one hydrogen atom incorporated on the iridium sublattice of IrSi at 0.6 Å below the silicon-terminated (011) face, lattice parameters b < a < c, off-centre H in the vacancy, with vacancy formation
functional: rev-vdW-DF2
remark: metastable, as the impurity lies lower away from the site
H height above the topmost atoms of the clean surface: -0.57 angstrom
H off-centering distance: 1.14 angstrom
distance from the hydrogen atom to its nearest iridium neighbor: 1.66 angstrom
distance from the hydrogen atom to its nearest silicon neighbor: 1.98 angstrom
q_Bader(H): -0.15 e
maximum displacement of the host atoms: 0.60 angstrom

clean Cu(111) surface, surface Cu atom (bonded to 9 Cu, and to Si of the adsorbate; level with the adsorbate-free surface's top heavy atom; one of 2 alike) beside the adsorbed product of the step SiH2Cl* → SiH2* + Cl* (earlier: SiH2Cl2 dissociates at its bond to Cl), coverage = 1.14/nm2
functional: r2SCAN on r2SCAN+rVV10 geometries
remark: the product may have lower forms
Bader atomic charge q(Cu) in the electronic ground state: -0.12 e
Bader charge of Cu with the core hole (hole charge included): 0.40 e
initial-state ΔBE(Cu 2p3/2) range across like atoms (max − min): 0.16 eV

HfO2 with an interfacial layer of SiO2 on Si0.5Ge0.5(001) strained to match silicon, O atom (bonded to 2 Si at 1.65 to 1.66 Å with an angle of 139°; 2.6 Å from the defect's centre; 2.9 Å into the amorphous SiO2 from the Si0.5Ge0.5/SiO2 interface at the channel's upper face) at an O vacancy (charge 0; 2.3 Å into the amorphous SiO2 from the Si0.5Ge0.5/SiO2 interface at the channel's upper face) in a stack
functional: PBEsol ΔSCF on HSE06 geometries
remark: atoms' shifts narrowly missed their lab check; one small model of the interface; the alloy is an ordered stand-in
shift in the oxygen 1s binding energy from its average in the interior of the amorphous SiO2 on the channel's upper face in the structure without the defect: -0.40 eV
O 1s shift, initial-state part, relative to the mean line inside the defect-free amorphous SiO2 on the upper face of the channel: -0.11 eV
relaxation (final-state) component of the O 1s BE shift with respect to the mean line in the undefected amorphous SiO2 on the channel's upper face: -0.29 eV

zinc-blende GaAs (F-43m), interstitial Pt, neutral, 1e20 defects/cm³
functional: r2SCAN + T-matrix and Boltzmann transport
remark: this method missed its lab check; rough, as an atom is too loosely held to be harmonic
lattice thermal conductivity at 300 K with defect scattering from force-constant changes only (defect mass neglected): 15.9 W/mK

Ga_Hf point defect close to the interface of amorphous HfO2 on amorphous InGa3Zn2O8, interface 1, depth 6.1 Å into a-HfO2, 7 oxygen neighbors
functional: HSE06 hybrid DFT
remark: one site in one model; includes a wider rearrangement of the stack; involves a charge at which the stack's own anions bond to each other; this method missed its lab check
effective correlation energy U_eff at charge state +1: 0.72 eV
effective correlation energy U_eff at charge state 0: -0.74 eV

HF adsorbed on Si-terminated Mo3Si(110) precovered with 14.8 F per nm², cell cross-section 1.35 nm^2
functional: optB88-vdW//rev-vdW-DF2
remark: the same calculation in rev-vdW-DF2 missed its lab check on clean surfaces; the surface itself rearranges; the layer rearranges into a lower form than its reference; may include a further rebuilding of the surface
energy of adsorption (negative = exothermic): -0.27 eV
adsorption energy difference from the bare surface (positive if weaker): -0.01 eV

a-InGaZnO (In:Ga:Zn = 2:3:1), O atom (neighbours Ga at 1.83 Å (which has 4 O), Zn at 1.92 Å (4 O), In at 2.09 Å (6 O)), pristine, quenched model 7, 1 eV broadening, energies calibrated against the measured ZnO peak
functional: r2SCAN with half a core hole
remark: not checked against measurements; a learned potential made the glass
height of the only peak in the O K-edge absorption cross-section: 1.07 Mb

Pb2ZrTiO6 (R3m), interstitial Co, with the pure elements as reservoirs
functional: HSE06 hybrid DFT
remark: a lower state may be missing; a hybrid suits this metal reservoir poorly; not checked against measurements
ΔHf (EF = E_VBM + Eg/2): 0.34 eV
equilibrium charge state for a mid-gap Fermi level: 2 e
defect formation energy ΔHD,q (q = +3, EF = EV): -4.89 eV
defect formation energy ΔHD,q (q = +2, EF = EV): -3.58 eV
defect formation energy ΔHD,q (q = +1, EF = EV): -1.12 eV
defect formation energy ΔHD,q (q = 0, EF = EV): 2.15 eV